Computed values

## 21R-SiC
PBE+D3(BJ) results
calculated largest energy gap near the Fermi level: 1.850 eV
calculated energy separation between the highest filled and lowest empty states: 1.850 eV
experimental value: band gap 2.86 eV (21R, exciton energy gap, at 4.2 or 6 K)

## antifluorite Na<sub>2</sub>S, neutral point defect V<sub>S</sub>, in the sodium-rich limit, using a cell of 48 atoms
PET-OMat-S (machine-learned potential) results
defect formation enthalpy ΔH<sub>f</sub>: 0.78 eV